First-principles data

With DFT (r2SCAN), we obtain for CrPtNi3(100) (C2/m, No. 12) (19.0 Å thick film) a nearest-neighbor distance averaged over all atoms of 2.410 Å, a geometric slab thickness excluding atomic radii of 17.52 Å and a minimum interatomic distance of 2.270 Å.